First-principles data

BCl* dissociation to B* and Cl* on the Co(0001) surface; optB88-vdW//rev-vdW-DF2 (remark: the same calculation in rev-vdW-DF2 missed its lab check); transition-state energy relative to the adsorbed reactant: 1.01 eV
the reaction C2H6* → 2 CH3* on Al-terminated θ-CuAl2(001); optB88-vdW//rev-vdW-DF2 (remark: the same calculation in rev-vdW-DF2 missed its lab check); transition-state energy relative to the adsorbed reactant: 2.76 eV; transition-state energy referenced to the vapor-phase reactant: 2.51 eV
surface reaction AlH3Br_ads → AlH2Br_ads + H_ads on single-crystal Mo(110); optB88-vdW//rev-vdW-DF2 (remark: the same calculation in rev-vdW-DF2 missed its lab check; a bond is so stretched that an adsorbate may be little more than its pieces); transition-state energy relative to the adsorbed reactant: 0.06 eV
reaction cyclo[C(CH3)CH2CH2CHCH]* → MeCpH* + H* on Ru(0001), MeCpH: 1-methylcyclopentadiene; RPBE//rev-vdW-DF2; transition-state energy relative to the adsorbed reactant: 0.40 eV
CHCHCHCHC* → CHCHCHCH* + C* step on the tetragonal MoSi2(112) surface with Si termination; rev-vdW-DF2 (remark: this method missed its lab check; the surface itself rearranges; the barrier may be too low, as DFT didn't follow the whole path; the saddle is mainly another motion than the bond's breaking); transition-state energy relative to the adsorbed reactant: 2.41 eV
splitting of surface-bound MoO(NH2)Cl3 into surface-bound MoO(NH2)Cl2 and one chlorine adatom on the (001) face of beta-Mo2N terminated by molybdenum and nitrogen; RPBE//rev-vdW-DF2; transition-state energy relative to the adsorbed reactant: 0.15 eV
dissociation of adsorbed B2 into 2 B adatoms on the Al-terminated RuAl(100) surface; optB88-vdW//rev-vdW-DF2 (remark: the same calculation in rev-vdW-DF2 missed its lab check; the saddle has no imaginary mode on a rigid slab; the top lies below the separated reactants or products); transition-state energy relative to the adsorbed reactant: 1.23 eV
elementary step N(CH3)2* → CH3NCH2* + H* at the Al/Sc-terminated (111) surface of Al3Sc; rev-vdW-DF2 (remark: this method missed its lab check); transition-state energy relative to the adsorbed reactant: 0.77 eV